DFT results

cubic SrSn$_{3}$Se$_{4}$ (Pm-3m) by r²SCAN+rVV10 -> density 5.66 g/cm³, cohesive energy 3.79 eV/atom, states at Fermi level 0.006 per eV per atom
LuSc2 (Cmcm) by r²SCAN+rVV10 -> energy of formation 0.01 eV/atom
rhombohedral La$_{3}$IrCd$_{3}$ (R-3) by r2SCAN -> net moment 0.00 μB/atom
alumotantite (aluminum tantalate) by r2SCAN -> density 7.52 g/cm³, energy above competing phases -27 meV/atom, cohesive energy 7.03 eV/atom; vs measured: density = 7.47 g/cm³ (alumotantite)
hexagonal CaNi$_{4}$B (P6/mmm), (11-20)-oriented surface, non-spin-polarized by PBEsol -> work function 3.98 eV
orthorhombic HoSeBr (Pmmn), H interstitial (H$_{i}$) by r²SCAN+rVV10, against HSE06's band edges (remark: 4f levels left out) -> defect's deepest level, from the nearer band edge 1.41 eV, defect's donor level, below the conduction-band bottom 1.41 eV, defect's acceptor level, above the valence-band top 1.76 eV, formation energy of interstitial H⁺ at the valence-band top 0.23 eV
tetragonal ErAgSn$_{2}$ (P4/mmm), (212)-oriented surface by r²SCAN+rVV10 -> surface energy 1.05 J/m2
tetragonal CuAlSiTe$_{4}$ (I-4) by the study of doping limits (r²SCAN, against HSE06's band edges) -> n-type doping limit below the conduction-band bottom 0.69 eV, p-type doping limit above the valence-band top 0.30 eV, higher doping limit 0.69 eV
In3GaP4 (P-43m) by HSE06 -> net moment 0.00 μB/atom
tetragonal SrGeO$_{4}$H$_{2}$ (I-42d) by HSE06 -> volume 11.3 Å³/atom
orthorhombic Sr$_{3}$Cu$_{4}$Ge$_{4}$ (Immm), (017)-oriented surface by r2SCAN -> work function 3.44 eV
rhombohedral YBiTe$_{3}$ (R3m) by a fit to the RPA's screening (on r²SCAN's bands) -> inverse range of the screening 1.16 Å⁻¹
orthorhombic MgFeCrO$_{4}$ (Imma) by r²SCAN+U, by a search for non-collinear orders -> net moment with spins free to turn 2.00 μB per formula unit
orthorhombic CsPrHgTe$_{3}$ (Cmcm) by r²SCAN+rVV10 -> energy of formation -1.21 eV/atom
V2Rh5Ge (P4/mmm) by r2SCAN -> largest atomic moment 0.81 μB, magnetisation 0.00 T, size of the spin polarisation at Fermi level 0.00 %, lead of parallel spins over the best other order -7 meV per magnetic atom
LiNbO3-type FeScO$_{3}$ (R3c) by r2SCAN -> net moment 0.00 μB/atom